{"compound": "W(110)/m-Hf0.5Zr0.5O2(001) (P21/c)/W(110) capacitor under short-circuit boundary conditions", "system": "8 cation planes thick, ordered alloy, clamped to the polar phase's lattice, twofold axis a along the polar phase's long axis, bcc W strained to fit the film, abrupt single-domain model", "method": "PBEsol with a finer k-mesh on r²SCAN+rVV10 geometries", "remark": "not checked against measurements", "energy relative to the same capacitor with a polar film [meV per formula unit]": -8}
{"compound": "electron-attachment-induced cleavage of vapor-phase NHF into neutral NF and the atomic hydrogen anion", "method": "PBE0-D3(BJ)//ωB97X-D3(BJ)", "remark": "not checked against measurements", "thermochemical threshold energy at 0 K [eV]": 2.50}
{"compound": "scission of surface-bound Al(CH3)3 into surface-bound Al(CH3)2 and CH3 on the Al/Rh termination of RhAl(110)", "method": "RPBE//rev-vdW-DF2", "remark": "this method puts whole depositions too far uphill", "reaction energy (each species adsorbed separately) [eV]": -0.05}
{"compound": "amorphous In-Zn-O with In:Zn = 1:1", "system": "O atom (bonded to 1 In and 3 Zn; 3.41 Å from the defect) at interstitial H (charge -1; as H on metal; nearest metals Zn at 1.8 Å, In at 1.9 Å, Zn at 2.0 Å, Zn at 3.0 Å and In at 3.1 Å)", "method": "DFT (r2SCAN)", "remark": "such values missed their lab check; a learned potential made the glass; it may ionize in a larger cell; usually not the lowest form at this charge", "quadrupole coupling C_Q of ¹⁷O [MHz]": -1.92, "field-gradient asymmetry η": 0.54}
{"compound": "N vacancy near the Si3N4/polar-GaN interfaces", "system": "amorphous Si3N4 on GaN(000-1) (N face), interface no. 2, 4.0 Å from the interface into the Si3N4, site with 3 Si nearest neighbours", "method": "TASK", "remark": "one site in one model; the defect moves or rebonds away from this site; the same calculation in HSE06 missed its lab check", "transition level above valence band of GaN (+1/-1) [eV]": 2.71}
{"compound": "cubic SiC", "space_group": "F-43m", "system": "O substituting for C at the (111) coherent twin boundary, rotational twin, charge state 0", "method": "DFT (r2SCAN)", "remark": "not checked against measurements; the charge may not stay on the guest; a lower structure may be missing", "segregation energy (on the site nearest the fault plane, negative if bound) [eV]": 0.487, "segregation energy (on the lowest site near the fault, negative if bound) [eV]": 0.120, "change in the fault energy per 1% of sites (estimated for a dilute random solution) [mJ/m²]": 21.1}
{"compound": "clean (100) surface of TiN", "system": "reaction MoO2Br2 → MoO2Br* + Br* at a full inhibitor layer of butanethiol (bound by BuSH → C4H9S* + ½ H2; 5.6 per nm²), 1.78 nm² periodic slab model", "method": "rev-vdW-DF2//r²SCAN+rVV10", "remark": "not checked against measurements; other bonds change too; the inhibitors move aside, over an unknown barrier; the reference layer relaxed to a lower form", "reaction energy (from the separated reactants to the adsorbed products) [eV]": -0.71}
{"compound": "SiCl2 on a clean germanium (100) surface, p(2×2) reconstruction with asymmetric (buckled) dimers", "system": "molecularly adsorbed at 0.78 per nm²", "method": "rev-vdW-DF2//r²SCAN+rVV10", "remark": "the same calculation in r2SCAN+rVV10 missed its lab check", "adsorption energy (negative if bound) [eV]": -1.83}